the gas-phase protolysis Sn(N(CH3)2)4 + N2H4 → Sn(N(CH3)2)3(NH2NH) + HN(CH3)2 by transition-state theory with Eckart tunneling on r2SCAN-D4//ωB97X-D3(BJ) (remark: the same calculation in ωB97M-V missed its lab check on rates) => log10(k_∞/cm³ molecule⁻¹ s⁻¹) at 100 °C -16.8, log10(k_∞/cm³ molecule⁻¹ s⁻¹) at 200 °C -16.3, log10(k_∞/cm³ molecule⁻¹ s⁻¹) at 300 °C -15.9, log10(k_∞/cm³ molecule⁻¹ s⁻¹) at 400 °C -15.6
gas-phase ligand exchange Rh(EtCp)(CO)2 + AlCl3 → RhCl(CO)2 + Al(EtCp)Cl2 by transition-state theory with Eckart tunneling on PBE0-D3(BJ)//ωB97X-D3(BJ) (remark: not checked against measurements; in ωB97M-V at 300 °C it's limited by the products' separation, so only an upper bound) => log10(k_∞/cm³ molecule⁻¹ s⁻¹) at 100 °C -28.1, log10(k_∞/cm³ molecule⁻¹ s⁻¹) at 200 °C -23.9, log10(k_∞/cm³ molecule⁻¹ s⁻¹) at 300 °C -21.2, log10(k_∞/cm³ molecule⁻¹ s⁻¹) at 400 °C -19.3
the gas-phase protolysis W(CH3)6 + HCl → W(CH3)5Cl + CH4 by transition-state theory with Eckart tunneling on PW6B95-D3(BJ)//ωB97X-D3(BJ) (remark: the same calculation in ωB97M-V missed its lab check on rates) => log10(k_∞/cm³ molecule⁻¹ s⁻¹) at 100 °C -18.5, log10(k_∞/cm³ molecule⁻¹ s⁻¹) at 200 °C -17.6, log10(k_∞/cm³ molecule⁻¹ s⁻¹) at 300 °C -16.9, log10(k_∞/cm³ molecule⁻¹ s⁻¹) at 400 °C -16.4
homogeneous gas-phase protolytic reaction between Ga(C₂H₅)(CH₃O)₂ and CH₃OH producing Ga(CH₃O)₃ and C₂H₆ by transition-state theory with Eckart tunneling on PW6B95-D3(BJ)//ωB97X-D3(BJ) (remark: the same calculation in ωB97M-V missed its lab check on rates) => log10(k_∞/cm³ molecule⁻¹ s⁻¹) at 100 °C -23.8, log10(k_∞/cm³ molecule⁻¹ s⁻¹) at 200 °C -22.0, log10(k_∞/cm³ molecule⁻¹ s⁻¹) at 300 °C -20.7, log10(k_∞/cm³ molecule⁻¹ s⁻¹) at 400 °C -19.8
the gas-phase oxidative addition Ru(Me-amd)2(CO) + Si2H6 → Ru(Me-amd)2(SiH3)2(CO), Me-amd: N,N'-dimethylacetamidinate by transition-state theory with Eckart tunneling on r2SCAN-D4//ωB97X-D3(BJ) (remark: the same calculation in ωB97M-V missed its lab check on rates; overstated, as the saddle lies below the reactants; may be far slower at low pressure) => log10(k_∞/cm³ molecule⁻¹ s⁻¹) at 100 °C -14.1, log10(k_∞/cm³ molecule⁻¹ s⁻¹) at 200 °C -14.3, log10(k_∞/cm³ molecule⁻¹ s⁻¹) at 300 °C -14.5, log10(k_∞/cm³ molecule⁻¹ s⁻¹) at 400 °C -14.5
gas-phase abstraction pathway from AlH(CH₃)₂ + CF₃ to Al(CH₃)₂ + CHF₃ by transition-state theory with Eckart tunneling on PW6B95-D3(BJ)//ωB97X-D3(BJ) => log10(k_∞/cm³ molecule⁻¹ s⁻¹) at 100 °C -14.8, log10(k_∞/cm³ molecule⁻¹ s⁻¹) at 200 °C -14.7, log10(k_∞/cm³ molecule⁻¹ s⁻¹) at 300 °C -14.5, log10(k_∞/cm³ molecule⁻¹ s⁻¹) at 400 °C -14.4
gas-phase reaction Pt(C5H4CH3)(CH3)3 + CH₃SH → Pt(CH₃S)(CH₃)₃ + C5H5CH3, MeCpH: 1-methylcyclopentadiene by transition-state theory with Eckart tunneling on PBE0-D3(BJ)//ωB97X-D3(BJ) (remark: the same calculation in ωB97M-V missed its lab check on rates; part of the path wasn't followed, so the barrier may be higher) => log10(k_∞/cm³ molecule⁻¹ s⁻¹) at 100 °C -19.1, log10(k_∞/cm³ molecule⁻¹ s⁻¹) at 200 °C -18.0, log10(k_∞/cm³ molecule⁻¹ s⁻¹) at 300 °C -17.5, log10(k_∞/cm³ molecule⁻¹ s⁻¹) at 400 °C -17.0
gas-phase abstraction pathway from MoCl₄ + SiCl₃ to MoCl₃ + SiCl₄ by transition-state theory with Eckart tunneling on PW6B95-D3(BJ)//ωB97X-D3(BJ) (remark: not checked against measurements; overstated, as the saddle lies below the reactants) => log10(k_∞/cm³ molecule⁻¹ s⁻¹) at 100 °C -13.1, log10(k_∞/cm³ molecule⁻¹ s⁻¹) at 200 °C -13.6, log10(k_∞/cm³ molecule⁻¹ s⁻¹) at 300 °C -13.9, log10(k_∞/cm³ molecule⁻¹ s⁻¹) at 400 °C -14.1
gas-phase abstraction pathway from Al(C₂H₅)₃ + NH₂ to Al(C₂H₄)(C₂H₅)₂ + NH₃ by transition-state theory with Eckart tunneling on PBE0-D3(BJ)//ωB97X-D3(BJ) (remark: in ωB97M-V at 300 °C it's limited by collisions, so only an upper bound; overstated, as the saddle lies below the reactants) => log10(k_∞/cm³ molecule⁻¹ s⁻¹) at 100 °C -9.2, log10(k_∞/cm³ molecule⁻¹ s⁻¹) at 200 °C -9.2, log10(k_∞/cm³ molecule⁻¹ s⁻¹) at 300 °C -9.1, log10(k_∞/cm³ molecule⁻¹ s⁻¹) at 400 °C -9.1
homogeneous gas-phase protolytic reaction between HfF₃I and HI producing HfF₂I₂ and HF by transition-state theory with Eckart tunneling on ωB97M-V//ωB97X-D3(BJ) (remark: this method missed its lab check on rates) => log10(k_∞/cm³ molecule⁻¹ s⁻¹) at 100 °C -18.6, log10(k_∞/cm³ molecule⁻¹ s⁻¹) at 200 °C -17.5, log10(k_∞/cm³ molecule⁻¹ s⁻¹) at 300 °C -16.7, log10(k_∞/cm³ molecule⁻¹ s⁻¹) at 400 °C -16.1
protonolysis channel of the gas-phase ZrCl₄ + CH₃CH(CH₃)OH reaction leading to Zr(CH₃CH(CH₃)O)Cl₃ + HCl by transition-state theory with Eckart tunneling on ωB97M-V//ωB97X-D3(BJ) (remark: this method missed its lab check on rates) => log10(k_∞/cm³ molecule⁻¹ s⁻¹) at 100 °C -13.9, log10(k_∞/cm³ molecule⁻¹ s⁻¹) at 200 °C -14.1, log10(k_∞/cm³ molecule⁻¹ s⁻¹) at 300 °C -14.2, log10(k_∞/cm³ molecule⁻¹ s⁻¹) at 400 °C -14.2
homogeneous gas-phase protolytic reaction between Sn(CH₃)(NH₂)₃ and NH₃ producing Sn(NH₂)₄ and CH₄ by transition-state theory with Eckart tunneling on PW6B95-D3(BJ)//ωB97X-D3(BJ) (remark: the same calculation in ωB97M-V missed its lab check on rates) => log10(k_∞/cm³ molecule⁻¹ s⁻¹) at 100 °C -35.5, log10(k_∞/cm³ molecule⁻¹ s⁻¹) at 200 °C -31.1, log10(k_∞/cm³ molecule⁻¹ s⁻¹) at 300 °C -28.2, log10(k_∞/cm³ molecule⁻¹ s⁻¹) at 400 °C -26.1
homogeneous gas-phase protolytic reaction between TaBr₄F and HF producing TaBr₃F₂ and HBr by transition-state theory with Eckart tunneling on r2SCAN-D4//ωB97X-D3(BJ) (remark: the same calculation in ωB97M-V missed its lab check on rates) => log10(k_∞/cm³ molecule⁻¹ s⁻¹) at 100 °C -10.9, log10(k_∞/cm³ molecule⁻¹ s⁻¹) at 200 °C -11.3, log10(k_∞/cm³ molecule⁻¹ s⁻¹) at 300 °C -11.6, log10(k_∞/cm³ molecule⁻¹ s⁻¹) at 400 °C -11.7
the gas-phase silylation TaH3Cp2 + SiH4 → TaH3(SiH3)Cp + CpH by transition-state theory with Eckart tunneling on PW6B95-D3(BJ)//ωB97X-D3(BJ) (remark: not checked against measurements) => log10(k_∞/cm³ molecule⁻¹ s⁻¹) at 100 °C -43.8, log10(k_∞/cm³ molecule⁻¹ s⁻¹) at 200 °C -35.9, log10(k_∞/cm³ molecule⁻¹ s⁻¹) at 300 °C -31.4, log10(k_∞/cm³ molecule⁻¹ s⁻¹) at 400 °C -28.6
homogeneous gas-phase protolytic reaction between IrCl₃ and HCOOH producing Ir(HCOO)Cl₂ and HCl by transition-state theory with Eckart tunneling on ωB97M-V//ωB97X-D3(BJ) (remark: this method missed its lab check on rates; overstated, as the saddle lies below the reactants; strong spin-orbit coupling is left out) => log10(k_∞/cm³ molecule⁻¹ s⁻¹) at 100 °C -12.8, log10(k_∞/cm³ molecule⁻¹ s⁻¹) at 200 °C -13.2, log10(k_∞/cm³ molecule⁻¹ s⁻¹) at 300 °C -13.4, log10(k_∞/cm³ molecule⁻¹ s⁻¹) at 400 °C -13.5
the gas-phase protolysis Mo(N(CH3)2)4 + CH3CH(CH3)OH → Mo(CH3CH(CH3)O)(N(CH3)2)3 + HN(CH3)2 by transition-state theory with Eckart tunneling on r2SCAN-D4//ωB97X-D3(BJ) (remark: the same calculation in ωB97M-V missed its lab check on rates) => log10(k_∞/cm³ molecule⁻¹ s⁻¹) at 100 °C -17.0, log10(k_∞/cm³ molecule⁻¹ s⁻¹) at 200 °C -16.8, log10(k_∞/cm³ molecule⁻¹ s⁻¹) at 300 °C -16.6, log10(k_∞/cm³ molecule⁻¹ s⁻¹) at 400 °C -16.4
gas-phase ligand exchange Ni(dmap)2 + SiH(CH3)3 → NiH(dmap) + Si(CH3)3(OCH(CH2N(CH3)2)(CH3)), dmap: 1-dimethylamino-2-propoxide by transition-state theory with Eckart tunneling on r2SCAN-D4//ωB97X-D3(BJ) (remark: not checked against measurements; needs a change of spin, so may be far slower; another path, which needs no crossing of spins, may set the rate) => log10 k (k in cm³ molecule⁻¹ s⁻¹, 100 °C, triplet path, high-pressure limit) -22.7, log10 k (k in cm³ molecule⁻¹ s⁻¹, 200 °C, triplet path, high-pressure limit) -21.1, log10 k (k in cm³ molecule⁻¹ s⁻¹, 300 °C, triplet path, high-pressure limit) -20.0, log10 k (k in cm³ molecule⁻¹ s⁻¹, 400 °C, triplet path, high-pressure limit) -19.2
formation of NiHF(CO)₃ from Ni(CO)₃ and HF by gas-phase oxidative addition by transition-state theory with Eckart tunneling on PW6B95-D3(BJ)//ωB97X-D3(BJ) (remark: the same calculation in ωB97M-V missed its lab check on rates; may be far slower at low pressure) => log10(k_∞/cm³ molecule⁻¹ s⁻¹) at 100 °C -35.4, log10(k_∞/cm³ molecule⁻¹ s⁻¹) at 200 °C -30.5, log10(k_∞/cm³ molecule⁻¹ s⁻¹) at 300 °C -27.3, log10(k_∞/cm³ molecule⁻¹ s⁻¹) at 400 °C -25.0
gas-phase silylation YCp3 + SiH4 → Y(SiH3)Cp2 + CpH by transition-state theory with Eckart tunneling on PW6B95-D3(BJ)//ωB97X-D3(BJ) (remark: not checked against measurements) => log10(k_∞/cm³ molecule⁻¹ s⁻¹) at 100 °C -29.7, log10(k_∞/cm³ molecule⁻¹ s⁻¹) at 200 °C -25.8, log10(k_∞/cm³ molecule⁻¹ s⁻¹) at 300 °C -23.4, log10(k_∞/cm³ molecule⁻¹ s⁻¹) at 400 °C -21.8
gas-phase reaction (EtCp)Rh(CO)₂ + CH₃SH → Rh(CH₃S)(CO)₂ + EtCpH, EtCpH: 1-ethylcyclopentadiene by transition-state theory with Eckart tunneling on r2SCAN-D4//ωB97X-D3(BJ) (remark: the same calculation in ωB97M-V missed its lab check on rates; part of the path wasn't followed, so the barrier may be higher) => log10(k_∞/cm³ molecule⁻¹ s⁻¹) at 100 °C -23.2, log10(k_∞/cm³ molecule⁻¹ s⁻¹) at 200 °C -20.6, log10(k_∞/cm³ molecule⁻¹ s⁻¹) at 300 °C -19.4, log10(k_∞/cm³ molecule⁻¹ s⁻¹) at 400 °C -18.7
the gas-phase protolysis MoO2F2 + (CH3)3CNH2 → MoO2((CH3)3CNH)F + HF by transition-state theory with Eckart tunneling on ωB97M-V//ωB97X-D3(BJ) (remark: this method missed its lab check on rates) => log10(k_∞/cm³ molecule⁻¹ s⁻¹) at 100 °C -18.6, log10(k_∞/cm³ molecule⁻¹ s⁻¹) at 200 °C -17.9, log10(k_∞/cm³ molecule⁻¹ s⁻¹) at 300 °C -17.5, log10(k_∞/cm³ molecule⁻¹ s⁻¹) at 400 °C -17.1
homogeneous gas-phase protolytic reaction between MoOCl₄ and PH₃ producing MoO(PH₂)Cl₃ and HCl by transition-state theory with Eckart tunneling on PW6B95-D3(BJ)//ωB97X-D3(BJ) (remark: the same calculation in ωB97M-V missed its lab check on rates) => log10(k_∞/cm³ molecule⁻¹ s⁻¹) at 100 °C -21.6, log10(k_∞/cm³ molecule⁻¹ s⁻¹) at 200 °C -19.9, log10(k_∞/cm³ molecule⁻¹ s⁻¹) at 300 °C -18.8, log10(k_∞/cm³ molecule⁻¹ s⁻¹) at 400 °C -17.9
protonolysis channel of the gas-phase MoI₄ + (CH₃)₂NNH₂ reaction leading to Mo(CH₃N(CH₃)NH)I3 + HI by transition-state theory with Eckart tunneling on r2SCAN-D4//ωB97X-D3(BJ) (remark: the same calculation in ωB97M-V missed its lab check on rates; overstated, as the saddle lies below the reactants) => log10(k_∞/cm³ molecule⁻¹ s⁻¹) at 100 °C -16.0, log10(k_∞/cm³ molecule⁻¹ s⁻¹) at 200 °C -15.9, log10(k_∞/cm³ molecule⁻¹ s⁻¹) at 300 °C -15.8, log10(k_∞/cm³ molecule⁻¹ s⁻¹) at 400 °C -15.7
the gas-phase oxidative addition Rh(C2H4)(acac) + N2H4 → Rh(C2H4)(acac)(NH2)2, acac: acetylacetonate by transition-state theory with Eckart tunneling on PBE0-D3(BJ)//ωB97X-D3(BJ) (remark: the same calculation in ωB97M-V missed its lab check on rates; spin-contaminated; may be far slower at low pressure) => log10(k_∞/cm³ molecule⁻¹ s⁻¹) at 100 °C -20.3, log10(k_∞/cm³ molecule⁻¹ s⁻¹) at 200 °C -19.1, log10(k_∞/cm³ molecule⁻¹ s⁻¹) at 300 °C -18.3, log10(k_∞/cm³ molecule⁻¹ s⁻¹) at 400 °C -17.6
homogeneous gas-phase protolytic reaction between B(CH₃)₃ and HI producing BI(CH₃)₂ and CH₄ by transition-state theory with Eckart tunneling on r2SCAN-D4//ωB97X-D3(BJ) (remark: the same calculation in ωB97M-V missed its lab check on rates) => log10(k_∞/cm³ molecule⁻¹ s⁻¹) at 100 °C -20.8, log10(k_∞/cm³ molecule⁻¹ s⁻¹) at 200 °C -19.2, log10(k_∞/cm³ molecule⁻¹ s⁻¹) at 300 °C -18.1, log10(k_∞/cm³ molecule⁻¹ s⁻¹) at 400 °C -17.3
gas-phase abstraction pathway from SiF₄ + SiCl₃ to SiF₃ + SiCl₃F by transition-state theory with Eckart tunneling on PBE0-D3(BJ)//ωB97X-D3(BJ) => log10(k_∞/cm³ molecule⁻¹ s⁻¹) at 100 °C -30.9, log10(k_∞/cm³ molecule⁻¹ s⁻¹) at 200 °C -27.3, log10(k_∞/cm³ molecule⁻¹ s⁻¹) at 300 °C -24.9, log10(k_∞/cm³ molecule⁻¹ s⁻¹) at 400 °C -23.2
the gas-phase protolysis NbCl5 + CH3CH2OH → Nb(CH3CH2O)Cl4 + HCl by transition-state theory with Eckart tunneling on PW6B95-D3(BJ)//ωB97X-D3(BJ) (remark: the same calculation in ωB97M-V missed its lab check on rates; overstated, as the saddle lies below the reactants) => log10(k_∞/cm³ molecule⁻¹ s⁻¹) at 100 °C -14.3, log10(k_∞/cm³ molecule⁻¹ s⁻¹) at 200 °C -14.4, log10(k_∞/cm³ molecule⁻¹ s⁻¹) at 300 °C -14.4, log10(k_∞/cm³ molecule⁻¹ s⁻¹) at 400 °C -14.3
protonolysis channel of the gas-phase In(CH₃)₃ + (CH₃)₂NNH₂ reaction leading to In(CH₃N(CH₃)NH)(CH₃)₂ + CH₄ by transition-state theory with Eckart tunneling on PBE0-D3(BJ)//ωB97X-D3(BJ) (remark: the same calculation in ωB97M-V missed its lab check on rates) => log10(k_∞/cm³ molecule⁻¹ s⁻¹) at 100 °C -22.5, log10(k_∞/cm³ molecule⁻¹ s⁻¹) at 200 °C -21.2, log10(k_∞/cm³ molecule⁻¹ s⁻¹) at 300 °C -20.2, log10(k_∞/cm³ molecule⁻¹ s⁻¹) at 400 °C -19.5
homogeneous gas-phase protolytic reaction between WO₂(OH)Cl and H₂O producing WO₂(OH)₂ and HCl by transition-state theory with Eckart tunneling on r2SCAN-D4//ωB97X-D3(BJ) (remark: the same calculation in ωB97M-V missed its lab check on rates) => log10(k_∞/cm³ molecule⁻¹ s⁻¹) at 100 °C -17.7, log10(k_∞/cm³ molecule⁻¹ s⁻¹) at 200 °C -16.9, log10(k_∞/cm³ molecule⁻¹ s⁻¹) at 300 °C -16.3, log10(k_∞/cm³ molecule⁻¹ s⁻¹) at 400 °C -15.9
the gas-phase protolysis MoH2(EtCp)2 + N2H4 → MoH(NH2NH)(EtCp)2 + H2 by transition-state theory with Eckart tunneling on PW6B95-D3(BJ)//ωB97X-D3(BJ) (remark: the same calculation in ωB97M-V missed its lab check on rates) => log10(k_∞/cm³ molecule⁻¹ s⁻¹) at 100 °C -48.9, log10(k_∞/cm³ molecule⁻¹ s⁻¹) at 200 °C -41.7, log10(k_∞/cm³ molecule⁻¹ s⁻¹) at 300 °C -37.0, log10(k_∞/cm³ molecule⁻¹ s⁻¹) at 400 °C -33.7
gas-phase protolysis of the titanium complex Ti(N(CH₃)₂)4 by H₂O₂ to give Ti(N(CH₃)₂)3(OOH) + HN(CH₃)₂ by transition-state theory with Eckart tunneling on ωB97M-V//ωB97X-D3(BJ) (remark: this method missed its lab check on rates; part of the path wasn't followed, so the barrier may be higher; overstated, as the saddle lies below the reactants) => log10(k_∞/cm³ molecule⁻¹ s⁻¹) at 100 °C -12.9, log10(k_∞/cm³ molecule⁻¹ s⁻¹) at 200 °C -13.4, log10(k_∞/cm³ molecule⁻¹ s⁻¹) at 300 °C -13.6, log10(k_∞/cm³ molecule⁻¹ s⁻¹) at 400 °C -13.8
homogeneous gas-phase protolytic reaction between MoCl₄ and HBr producing MoBrCl₃ and HCl by transition-state theory with Eckart tunneling on r2SCAN-D4//ωB97X-D3(BJ) (remark: the same calculation in ωB97M-V missed its lab check on rates) => log10(k_∞/cm³ molecule⁻¹ s⁻¹) at 100 °C -20.2, log10(k_∞/cm³ molecule⁻¹ s⁻¹) at 200 °C -18.5, log10(k_∞/cm³ molecule⁻¹ s⁻¹) at 300 °C -17.4, log10(k_∞/cm³ molecule⁻¹ s⁻¹) at 400 °C -16.6